First-principles data

1. α-Al2O3, gallium replacing aluminum neighboring chlorine replacing oxygen, ground-state configuration in each charge state: hybrid DFT (HSE06) (remark: not checked against measurements) CTL (+1/-1) referenced to the valence band edge, cell volume changed hydrostatically by -1.5% 6.779 eV, CTL (+1/-1) referenced to the valence band edge, cell volume changed hydrostatically by +1.5% 6.522 eV, CTL (+1/-1) referenced to the valence band edge, -2% in-plane biaxial strain on (001) 6.966 eV, CTL (+1/-1) referenced to the valence band edge, +2% in-plane biaxial strain on (001) 6.126 eV, CTL (+1/-1) from the valence band edge at -1% strain, [100] uniaxial loading, most favourable orientation 6.690 eV, CTL (+1/-1) from the valence band edge at +1% strain, [100] uniaxial loading, most favourable orientation 6.549 eV
2. 4H-SiC, nitrogen replacing carbon neighboring nitrogen replacing carbon, ground-state configuration in each charge state: hybrid DFT (HSE06) (remark: the pair may not be bound; its two charges lie on unlike sites or axes; not checked against measurements) CTL (+1/0) referenced to the valence band edge, cell volume changed hydrostatically by -1.5% 2.840 eV, CTL (+1/0) referenced to the valence band edge, -2% in-plane biaxial strain on (001) 2.929 eV, CTL (+1/0) from the valence band edge at -1% strain, [100] uniaxial loading, most favourable orientation 2.713 eV
3. monoclinic HfO2 [P21/c], tantalum replacing hafnium neighboring strontium replacing hafnium, ground-state configuration in each charge state: hybrid DFT (HSE06) (remark: the supercell may bias an open shell's anisotropy; its two charges lie on unlike sites or axes; not checked against measurements) CTL (0/-1) referenced to the valence band edge, cell volume changed hydrostatically by -1.5% 0.938 eV, CTL (0/-1) referenced to the valence band edge, cell volume changed hydrostatically by +1.5% 0.952 eV, CTL (0/-1) referenced to the valence band edge, -2% in-plane biaxial strain on (001) 1.049 eV, CTL (0/-1) referenced to the valence band edge, +2% in-plane biaxial strain on (001) 0.836 eV, thermodynamic transition level ε(0/-1) relative to the valence band maximum, uniaxial stress along [100] giving -1% strain 1.005 eV, thermodynamic transition level ε(0/-1) relative to the valence band maximum, uniaxial stress along [100] giving +1% strain 0.856 eV
4. zinc-blende ZnS [F-43m], Al on Zn's site next to a vacancy of S, in its lowest form at each charge: hybrid DFT (HSE06) (remark: the pair may not be bound; not checked against measurements) CTL (+1/-1) referenced to the valence band edge, cell volume changed hydrostatically by -1.5% 2.534 eV, CTL (+1/-1) referenced to the valence band edge, cell volume changed hydrostatically by +1.5% 2.613 eV, charge transition level ε(+1/-1) relative to the VBM at -2% biaxial strain in the (001) plane, most favorable defect orientation 2.399 eV, charge transition level ε(+1/-1) relative to the VBM at +2% biaxial strain in the (001) plane, most favorable defect orientation 2.501 eV, CTL (+1/-1) from the valence band edge at -1% strain, [110] uniaxial loading, most favourable orientation 2.522 eV, CTL (+1/-1) from the valence band edge at +1% strain, [110] uniaxial loading, most favourable orientation 2.544 eV
5. zinc-blende CdTe [F-43m], vacancy of Te next to interstitial H, in its lowest form at each charge: hybrid DFT (HSE06) (remark: not checked against measurements) CTL (+1/-1) referenced to the valence band edge, cell volume changed hydrostatically by -1.5% 1.405 eV, charge transition level ε(+1/-1) relative to the VBM at -2% biaxial strain in the (001) plane, most favorable defect orientation 1.304 eV, CTL (+1/-1) from the valence band edge at -1% strain, [110] uniaxial loading, most favourable orientation 1.427 eV
6. monoclinic ZrO2 [P21/c], silicon replacing zirconium neighboring silicon replacing zirconium, ground-state configuration in each charge state: hybrid DFT (HSE06) (remark: the supercell may bias an open shell's anisotropy; not checked against measurements) CTL (+1/0) referenced to the valence band edge, cell volume changed hydrostatically by -1.5% 0.913 eV, CTL (+1/0) referenced to the valence band edge, cell volume changed hydrostatically by +1.5% 0.947 eV, CTL (+1/0) referenced to the valence band edge, -2% in-plane biaxial strain on (001) 0.855 eV, CTL (+1/0) referenced to the valence band edge, +2% in-plane biaxial strain on (001) 1.050 eV, thermodynamic transition level ε(+1/0) relative to the valence band maximum, uniaxial stress along [100] giving -1% strain 0.917 eV, thermodynamic transition level ε(+1/0) relative to the valence band maximum, uniaxial stress along [100] giving +1% strain 0.926 eV
7. α-quartz SiO2, tin replacing silicon neighboring carbon replacing oxygen, ground-state configuration in each charge state: hybrid DFT (HSE06) (remark: the spin is unsure; the supercell may bias an open shell's anisotropy; its two charges lie on unlike sites or axes; not checked against measurements) CTL (0/-1) referenced to the valence band edge, cell volume changed hydrostatically by -1.5% 4.498 eV, CTL (0/-1) referenced to the valence band edge, cell volume changed hydrostatically by +1.5% 4.482 eV, CTL (0/-1) referenced to the valence band edge, -2% in-plane biaxial strain on (001) 4.525 eV, CTL (0/-1) referenced to the valence band edge, +2% in-plane biaxial strain on (001) 4.434 eV, CTL (0/-1) from the valence band edge at -1% strain, [100] uniaxial loading, most favourable orientation 4.507 eV, CTL (0/-1) from the valence band edge at +1% strain, [100] uniaxial loading, most favourable orientation 4.490 eV